DFT results

Al₆WTi (P4/mmm), neutral Ti-site vacancy, 32-atom cell by LDA => density of states within about 0.4 eV of the Fermi energy 0.420 states/eV per atom